{"compound": "bare Pd(111)", "system": "surface Pd atom (bonded to 9 Pd, and to Cl of the adsorbate; 0.1 Å above the adsorbate-free surface's top heavy atom) beside reacted SiHCl3 (split into Cl3Si (on Pd) and H (on Pd)), coverage 0.95 per nm²", "method": "r²SCAN on r²SCAN+rVV10 geometries", "remark": "other products may be lower", "Bader atomic charge q(Pd) in the electronic ground state [e]": 0.08, "final-state Bader charge of Pd, including the core-hole charge [e]": 0.25}